Computed values

| formula | symmetry | case | theory | remark | isotropic ⁹¹Zr HFCC [MHz] |
|---|---|---|---|---|---|
| monoclinic ZrO2 | P21/c | Cl_O, charge 0, spin 1/2, on the O site with 3 Zr at a mean 2.09 Å, about C1 symmetry, nucleus: Zr with 7 O at 2.06 to 2.28 Å, 3.12 Å from the atom with the most spin | HSE06 hybrid DFT | hardly checked against measurements for such a metal; much of the isotropic part may be the PAW potential's error; the isotropic part is numerically unsure by about 3 MHz; the orbital term is left out, and may be large; the isotropic part lacks core polarization | 30.8 |
| ordered Hf0.5Zr0.5O2 | Pc | (C_O–v_O) defect complex, polar orthorhombic phase, Hf and Zr in alternate (001) planes, charge +3, spin 1/2, on the O site with 1 Hf and 2 Zr at a mean 2.11 Å and the O site with 2 Hf and 1 Zr at a mean 2.11 Å, about C1 symmetry, nucleus: Zr with 6 O at 2.04 to 2.28 Å and 1 C at 2.27 Å, 2.27 Å from the atom with the most spin | PBEsol on HSE06 geometries | the isotropic part is numerically unsure by about 3 MHz; the isotropic part lacks core polarization | 11.4 |
| α-quartz SiO2 | P3221 | Zr on Si's site next to interstitial H, charge 0, spin 1/2, about C1 symmetry, nucleus: Zr with 4 O at 1.93 to 2.19 Å, part of the defect and with the most spin | r²SCAN on HSE06 geometries | hardly checked against measurements for such a metal; this charge is never the stable one; much of the isotropic part may be the PAW potential's error; the isotropic part is numerically unsure by about 3 MHz; the orbital term is left out, and may be large; the isotropic part lacks core polarization; in a test radical the isotropic part was over 25% off the all-electron value | -303 |
| ZrSiO4 | I41/amd | v_Si, charge -1, spin 1/2, about C1 symmetry, nucleus: Zr with 8 O at 1.98 to 2.39 Å, 3.21 Å from the atom with the most spin | DD-PBE0 on HSE06 geometries | the state is in doubt; the isotropic part is numerically unsure by about 3 MHz; the isotropic part lacks core polarization | 3.80 |